First-principles data

- (0001) face of ruthenium with 25% of its hcp hollows filled by oxygen in a 2×2 superstructure, surface Ru atom (bonded to O and 9 Ru, and to N of the adsorbate; 1.1 Å below the adsorbate-free surface's top heavy atom; one of 2 alike) beside adsorbed atomic N, surface coverage 0.99 nm⁻²: r2SCAN ΔSCF on r2SCAN+rVV10 geometries E_B(Ru 3d5/2) (E_F = 0, calibrated to one experimental line) 280.28 eV, Ru 3d5/2 core-level shift with respect to the substrate line 0.28 eV, Ru 3d5/2 CLS in the initial-state approximation, relative to the substrate peak 0.35 eV, screening component of the substrate-referenced ruthenium 3d5/2 binding-energy shift -0.07 eV